First-principles data

At the transition-state theory on r2SCAN+rVV10 level, HfCl4 adsorbed on bare WC(0001), ending in W (0.88 nm² of surface per supercell) (remark: not checked against measurements; a lower, reacted state exists; the adsorbed molecule has a nearly broken bond) shows an Arrhenius Ea for molecular desorption at 250 °C of 2.50 eV, a lg(A/s⁻¹) for desorption of the undissociated molecule, T = 250 °C of 17.4, a log10(k_des/s⁻¹) for molecular desorption at 150 °C of -12.4, a log10(k_des/s⁻¹) for molecular desorption at 250 °C of -6.7, a log10(k_des/s⁻¹) for molecular desorption at 350 °C of -2.9 and a log10(k_des/s⁻¹) for molecular desorption at 450 °C of -0.1.
According to DD-RSH-CAM, the Wᵢ defect in HZO [Cmmm] (remark: a lower state may be missing; the carriers may be the host's own; a charge may not be stable; this method missed its lab check) has a lowest stable charge state of -4 e.
At the HSE06-D3(BJ)//r2SCAN+rVV10 level, an inhibitor layer of benzotriazole (bound by benzotriazole + OH* → C6H4N3* + H2O) on amorphous SiO₂ surface with an OH density of 4.1 nm⁻² (1.45 nm² of surface per supercell) (remark: r2SCAN+rVV10 missed its lab check on layers' densities and losses; one patch of a glass that a learned potential made; the full layer is unfavourable at 200 °C and 100 Pa; the slab has a lower form) shows a saturation packing density, limited by available sites or by a loss of over 0.6 eV in energy gain relative to the first molecule of 2.1 molecules per nm².
At the HISS level, the Mo_Zr defect in monoclinic zirconia [P2₁/c] (overall spin moment 1 μB when the defect charge is +1, 2 μB when it is 0) (remark: such values missed their lab check) shows a vertical optical emission energy, conduction band to defect, charge +1 before capture of 2.04 eV and a vertical photoionization energy for electron emission from charge state 0 of 4.27 eV.
At the HSE06 ΔSCF level, an O atom (bonded to 3 Al at 1.73 to 1.89 Å; 2.9 Å from the defect's centre; 3.2 Å into the amorphous Al2O3 from the interface) at an O vacancy with added N (charge -1; 5.3 Å into the amorphous Al2O3 from the interface) in a stack of amorphous In₃GaZn₂O₈ capped with amorphous Al₂O₃ (remark: atoms' shifts narrowly missed their lab check; one small model of the interface; includes this model's interface dipole) shows an O 1s CLS vs. mean BE inside defect-free a-In₃GaZn₂O₈ of 0.17 eV.
According to rev-vdW-DF2, the step with initial state cyclo[CH(O)CHCHCHCH]* and final state CHCHCHCHCHO* on Ru (0001) (remark: this method missed its lab check) has an energy barrier for the surface reaction from the adsorbed initial state of 0.63 eV.
According to ωB97M-V//r2SCAN+rVV10, PH₃ on a-HfO₂ with 6.7 F per nm² (non-dissociative adsorption, θ = 0.84 nm⁻²) (remark: not checked against measurements; one small patch, and a learned potential made the glass; the surface is metastable, as it has a lower form; a bond of the surface opens) has a binding energy to the surface (negative if bound) of -0.80 eV.
According to ωB97M-V//ωB97X-D3(BJ), the gas-phase dissociation SiH2(OiPr)⁻ → SiH2 + OiPr⁻ (remark: not checked against measurements) has a dissociation energy (T = 0 K) of 3.29 eV.
At the RPBE on r2SCAN geometries level, Zr-site vacancy in a-Ru₅₀Zr₅₀ (sample mean, one value per site) (remark: not checked against measurements; a learned potential made the glass; only 1 site gave a value; sites were chosen for an easy hop of the host's atom) shows a Zr–vacancy exchange barrier for a neighbouring Zr atom of 0.33 eV.
According to r2SCAN + a Boltzmann size-effect model, ScCo₂Si₂ [I4/mmm] (J ⟂ [11̄0] within the (111) surface plane, single crystal, Fuchs-Sondheimer-type diffuse surfaces with p = 0) (remark: not checked against measurements; its bulk resistivity comes from a calculation that missed its lab check) has a ρ_film (5 nm, 295 K) of 18.5 uOhm cm, a ρ_film (10 nm, 295 K) of 14.2 uOhm cm and a ρ_film (20 nm, 295 K) of 11.9 uOhm cm.
At the harmonic transition-state theory on RPBE//rev-vdW-DF2 level, the reaction MoO(PhEt)* → MoO* + PhEt* on Mo(110) (PhEt: ethylbenzene) (remark: the saddle has no imaginary mode on a rigid slab) shows a log10(kf/s⁻¹) at 200 °C of 5.4, a log10(kf/s⁻¹) at 300 °C of 6.7, a log10(kf/s⁻¹) at 400 °C of 7.6 and a log10 of the site-normalized backward rate constant in s⁻¹ at unit coverages, 300 °C of 7.6.
At the r2SCAN+rVV10 level, the band of the rock of NH2 bonded to Si (4 modes per cell) at the reacting site before the step N-H* + MoO2Cl2 → N-MoO2Cl* + HCl on Si(100)-(2×1), with one NH2 and one H on each dimer, and every NH2 on the same side of the row (1.2 nm² cell) shows an intensity-weighted average harmonic wavenumber of 863 cm^-1 and a harmonic wavenumber with deuterium substituted for hydrogen of 654 cm^-1.